FrLuO2 (P63/mmc, hexagonal) by DFT-r2SCAN → cell volume per atom 18 Å^3/atom
Ag2MgSnS3Se (Cm, monoclinic) by DFT-r2SCAN → cell volume per atom 25 Å^3/atom
AgPd3AuSn (P1, triclinic) by DFT-PBEsol → cell volume per atom 16 Å^3/atom
Sr2Ru4Si3Ge (Amm2, orthorhombic), at 2.5 GPa by DFT-HSE06 → cell volume per atom 18 Å^3/atom
VRu2 (Immm, orthorhombic) by DFT-r2SCAN → cell volume per atom 13 Å^3/atom
InGaSeTe (P1, triclinic) by HSE06+D3 → cell volume per atom 31 Å^3/atom
Hf3TiGe2 (Fmm2, orthorhombic) by OFR2 → cell volume per atom 18 Å^3/atom
In2Ga2S3Se (P3m1, trigonal), at 4.5 GPa by r2SCAN+D3(BJ) → cell volume per atom 22 Å^3/atom
Mn4ZnSSeTe3 (Cm, monoclinic) by MACE-MPA-0 (machine-learned potential) (remark: not the ground state) → cell volume per atom 29 Å^3/atom
SrMn2Bi2 (I4/mmm, tetragonal), at 0.5 GPa by SevenNet-0 (machine-learned potential) (remark: doubtful: it relaxed to a cell whose proportions differ from the given one's by over 8%) → cell volume per atom 26 Å^3/atom
AlBiSe (P21/m, monoclinic), +2.4% uniaxial strain along [010] by r2SCAN+D3(BJ) → cell volume per atom 30 Å^3/atom
AcAg2BSe3S (P1, triclinic) by DFT-r2SCAN → cell volume per atom 22 Å^3/atom